Simulation summary

Q: What does DFT (PBE) give for TiCoCuAg in P4mm (remark: doubtful)?
A: The mean Fermi velocity is 2.302 10⁵ m/s.

Q: What does DFT (PBE) give for PbCdSTe in Pmm2?
A: The mean Fermi velocity is 5.864 10⁵ m/s.

Q: What does AM05 give for CoPtAgAl in F-43m?
A: The mean Fermi velocity is 3.106 10⁵ m/s and the spin polarisation near the Fermi level is -41.78 %.

Task: estimate the DFT (PBEsol) result for IrAl3 in R-3m (-0.8% uniaxial strain along [1-100]) (remark: doubtful).
Answer: mean Fermi velocity 6.353 10⁵ m/s

Task: estimate the r2SCAN+D3(BJ) result for fcc elemental cadmium (remark: doubtful).
Answer: mean Fermi velocity 14.94 10⁵ m/s

Task: estimate the DFT (PBE) result for VMoN2 in P4/mmm (remark: doubtful).
Answer: mean Fermi velocity 3.854 10⁵ m/s

Task: estimate the revTPSS result for NiAs-type MoN in P63/mmc (remark: doubtful).
Answer: mean Fermi velocity 3.622 10⁵ m/s

Q: What does rSCAN give for AuBSe2 in P3m1 (-4.5% biaxial strain in the (0001) plane, other dimensions held) (remark: doubtful)?
A: The mean Fermi velocity is 10.63 10⁵ m/s.

Task: estimate the DFT-LDA result for Bi2Zn in I4/mmm (remark: doubtful).
Answer: mean Fermi velocity 9.936 10⁵ m/s

Task: estimate the r2SCAN meta-GGA result for TiTaRu2 in Fm-3m.
Answer: mean Fermi velocity 3.561 10⁵ m/s, shear modulus (Hill average) 83.28 GPa, Young's modulus (Hill average) 224.9 GPa, elastic constant C11 344.3 GPa, elastic constant C12 203.9 GPa and elastic constant C44 93.39 GPa

Task: estimate the DFT (PBE) result for NaCl-type argentous fluoride.
Answer: mean Fermi velocity 2.112 10⁵ m/s

Task: estimate the DFT (PBE) result for rock salt zirconium(III) nitride in Fm-3m (remark: doubtful).
Answer: mean Fermi velocity 10.11 10⁵ m/s

Task: estimate the DFT (PBEsol) result for AgAuCuBi in P3m1 (remark: doubtful).
Answer: mean Fermi velocity 8.788 10⁵ m/s

Task: estimate the DFT (PBEsol) result for lanthanum aluminum germanide in P-6m2.
Answer: mean Fermi velocity 3.654 10⁵ m/s

Q: What does DFT (PBEsol) give for Na3Sb in Pmm2 (on the lattice of Ag3Sb)?
A: The mean Fermi velocity is 7.450 10⁵ m/s.

Q: What does DFT (PBEsol) give for L12 TiPd3?
A: The mean Fermi velocity is 2.515 10⁵ m/s.

Task: estimate the DFT (PBEsol) result for CsCl-type LiAg in Pm-3m (remark: doubtful).
Answer: mean Fermi velocity 8.716 10⁵ m/s

Task: estimate the r2SCAN meta-GGA result for AuGaTe2 in R3m (on the lattice of AuInTe2).
Answer: mean Fermi velocity 3.472 10⁵ m/s

Task: estimate the WC result for BaPtSn in P-6m2 (remark: doubtful).
Answer: mean Fermi velocity 4.267 10⁵ m/s

Task: estimate the DFT (PBE) result for LaSnPd2 in P4/mmm (remark: doubtful).
Answer: mean Fermi velocity 5.269 10⁵ m/s

Q: What does DFT (PBE) give for WNi in P4/mmm (-2.4% biaxial strain in the (001) plane)?
A: The mean Fermi velocity is 3.952 10⁵ m/s, the energy relative to the unstrained cell is 18.33 meV/atom and the mean in-plane stress, positive in tension is -8.745 GPa.

Task: estimate the DFT (PBEsol) result for layered LiNiO2 in R-3m (+1.5% biaxial strain in the (0001) plane, other dimensions held).
Answer: mean Fermi velocity 1.555 10⁵ m/s, spin polarisation near the Fermi level 99.87 % and largest spin moment on one atom 0.747 μB

Q: What does MS2 give for TaN in P63mc (remark: doubtful)?
A: The mean Fermi velocity is 2.438 10⁵ m/s.

Q: What does vdW-DF-cx give for MgGePAs in R3m (remark: doubtful)?
A: The mean Fermi velocity is 3.155 10⁵ m/s.